* the reactant complex of the gas-phase reaction Si(CH3)2(N(CH3)2)2 + Si(O)(OSiH3)2 → Si(CH3)2(N(CH3)2)(OSi(OSiH3)2(N(CH3)2)), singlet; second reactant: a molecular model of a silanone, which is an Si=O; surface modeled: silica: r2SCAN-D4//ωB97X-D3(BJ) (remark: not checked against measurements) relative enthalpy at 298 K (vs. separated reactants) -178.3 kJ/mol
* amorphous HfO2 with 6.7 OH per nm², reaction O-H* + HfCpCl3 → O-Hf(C5H5)Cl2* + HCl (HfCpCl3 = trichloro(cyclopentadienyl)hafnium), 1.19 nm² cell: rev-vdW-DF2//r2SCAN+rVV10 (remark: r2SCAN+rVV10 missed its lab check on barriers; from a constrained structure, not a true saddle; one patch of a glass that a learned potential made) activation barrier from the adsorbed state 1.00 eV, saddle-point energy relative to the isolated reactants -0.95 eV
* the aqueous equilibrium [HfCl(OH)3(H2O)2] ⇌ [HfCl(OH)4(H2O)]⁻ + H⁺: ωB97M-V/C-PCM//B3LYP-D4 with no outer waters and a literature proton hydration energy (remark: the same calculation in ωB97M-V/SMD missed its lab check) −log Ka at 25 °C 4.7
* Si(111), with one H on each top Si atom, etch step (*Si)GeHF2 + HCl(g) → *SiH + GeHClF2(g) (HCl breaking the last Ge-Si back bond), 1.15 nm² cell: HSE06-D3(BJ)//r2SCAN+rVV10 with a CCSD(T) cluster correction (remark: not checked against measurements) adsorption energy E_ads before reaction (negative = exothermic) -0.25 eV, overall reaction energy (isolated reactants to isolated products) -0.12 eV, ΔE (separated reactants → adsorbed products) -0.34 eV, desorption energy of the gas-phase product 0.23 eV
* amorphous oxide with a metal composition of In:Ga:Zn = 5:1:3, O atom (bonded to 3 In and 1 Zn at 1.94 to 2.23 Å), quenched sample no. 4, free of defects: HSE06 on r2SCAN geometries (remark: such values missed their lab check; a learned potential made the glass) C_Q(¹⁷O) -2.12 MHz
* one Pb atom on free-standing monolayer 1H-TaS2 with two S vacancies, one in each face and as close as they can be: RPBE on rev-vdW-DF2 geometries (remark: not checked against measurements) Eb for penetration through the sheet, from the landing site 2.98 eV
* Si(NH2)2F-NHSiH3 + H2O reaction in aqueous solution (Si–N cleavage, silicon nitride cluster model), neat H₂O, associative path, 6 added explicit H₂O: r2SCAN-D4/SMD//B3LYP-D4 (remark: this method missed its lab check; ωB97M-V's Si-N barriers are far below those from measured etch rates) Gibbs energy of activation at 25 °C taken as the largest increase from the reactants or any preceding minimum 45.0 kJ/mol, log₁₀(k_TST/s⁻¹) per bond (pure H₂O, 25 °C) 4.9
* InGaZnO4 [P2/m], Si on Ga's site next to a vacancy of Zn, Ga and Zn ordered in rows, charge 0, spin 1/2, about C1 symmetry, nucleus: Ga with 5 O at 1.87 to 2.18 Å, 1.89 Å from the atom with the most spin: DD-PBE0 on HSE06 geometries (remark: this charge is never the stable one) ⁶⁹Ga nuclear quadrupole coupling eQV_zz/h -11.4 MHz, N↑ − N↓ in the atom's Voronoi cell -0.009 electrons
* amorphous oxide with a metal composition of In:Ga:Zn = 1:1:2, Zn atom (bonded to 4 O; 3.49 Å from the defect) at an O vacancy (charge 0; the missing O was bonded to 1 Ga and 2 Zn; nearest metals Ga at 1.5 Å, Zn at 1.6 Å, Zn at 2.0 Å, Zn at 3.5 Å and Zn at 3.6 Å): r2SCAN (remark: such values missed their lab check; a learned potential made the glass; the sign means little, as η is near 1) ⁶⁷Zn C_Q 23.3 MHz, EFG asymmetry parameter η 0.95
* initially bare amorphous Al2O3 surface at an adsorbed HCl coverage of 2.7 nm⁻², removal of one surface atom as H2O(g), cell area 1.11 nm²: HSE06//r2SCAN+rVV10 (remark: not checked against measurements; a rebuilt layer, which a real surface needn't reach; an upper bound; one patch of a glass that a learned potential made) removal energy of the most easily removed site found, with surface species providing any ligands 2.22 eV
* amorphous TiO2 with 4.1 OH per 100 Å² of surface, reaction O-H* + Hf(NMe2)4 → O-Hf(NMe2)3* + HNMe2 (Hf(NMe2)4 = tetrakis(dimethylamido)hafnium) at a full inhibitor layer of ethanol (bound by EtOH + OH* → C2H5O* + H2O; 4.1 per nm²), less one molecule per cell,, supercell area of 1.46 nm²: r2SCAN+rVV10 (remark: not checked against measurements; one patch of a glass that a learned potential made) saddle-point energy relative to the isolated reactants -0.59 eV, activation barrier from the adsorbed state 1.19 eV, shift of the transition-state energy by the inhibitor, inhibited less uninhibited surface, each at its best site 1.60 eV, adsorbed-product state energy with respect to the isolated reactants -2.37 eV, overall reaction energy, separated reactants to separated products -1.54 eV
* elementary step COOH* + * → CO2* + H* on Al3Ti(110) with Al termination: harmonic transition-state theory on r2SCAN+rVV10//rev-vdW-DF2 (remark: the same calculation in rev-vdW-DF2 missed its lab check on barriers; further bonds break past the saddle) decadic logarithm of the forward rate coefficient in s⁻¹ at 200 °C 7.4, decadic logarithm of the forward rate coefficient in s⁻¹ at 300 °C 8.3, decadic logarithm of the forward rate coefficient in s⁻¹ at 400 °C 9.0, 300 °C reverse rate constant per site at unit coverages, log10(k/s⁻¹) 4.5
* P_Se in free-standing monolayer 1T-ZrSe2: dielectric-dependent range-separated hybrid r2SCAN (remark: such values missed their lab check) (+1/−1) thermodynamic transition level above the valence band edge 0.49 eV, (+1/−1) thermodynamic transition level below the conduction band edge 1.33 eV, position of the +1/-1 defect transition level relative to E_vac -6.00 eV
* Ho-doped, O-deficient tetragonal Hf0.5Zr0.5O2 (P42/nmc) with Ho on 6.25% of cation sites and compensating vacancies on 1.56% of O sites, stress-free, Hf15Zr15Ho2O63 SQS supercell, one configuration: r2SCAN+rVV10 (remark: this method missed its lab check) εr^S (static, mean) 46.5, minimum principal value of the static relative permittivity tensor at fixed strain 20.6, intermediate principal value of the clamped static dielectric tensor 54.0, largest principal static dielectric constant at fixed strain 64.8
* CF3CO* → CF3* + CO* on Rh(111) precovered with 6.0 O atoms/nm², A = 1.01 nm²: r2SCAN+rVV10//rev-vdW-DF2 (remark: not checked against measurements; the slab's lower magnetic state isn't used) energy change of the surface reaction, each species adsorbed on its own -0.98 eV
* hydroxylated m-ZrO2(-111) at a bridging OH coverage of 4.5 nm⁻², surface Zr atom (bonded to 6 O, and to O of the adsorbate; 1.7 Å below the adsorbate-free surface's top heavy atom) beside intact adsorbed MeOH, coverage 0.75 × 10¹⁴ cm⁻²: HSE06 ΔSCF on r2SCAN+rVV10 geometries (remark: its lab check passed, but had no case like this; a bond of the surface opens; less sure for a transition metal in a compound) Zr 3d5/2 binding energy shift relative to the substrate peak 0.07 eV